rev-vdW-DF2 run on dissociation step *Hf(NH2)Br3 → *HfBr3 + *NH2 on the (100) facet of HfN terminated by both Hf and N finished: hafnium-nitrogen distance in the activated complex (bond being broken) = 3.24 angstrom, magnitude of the TS imaginary frequency with the slab atoms held fixed = 130 cm^-1, net adsorbate charge at the transition state from Bader analysis = -1.11 e, zero-point vibrational energy correction to the forward reaction barrier = -0.02 eV